First-principles data

According to HSE06 at r²SCAN's lattice, a substitutional N atom neighboring a substitutional O atom in cubic diamond (carbon) (defect charge 0, Cs point symmetry) has a mean distance from O to 2 C neighbours (for the defect's O) of 1.395 Å and a mean distance from N to 3 C neighbours (for the defect's N) of 1.448 Å.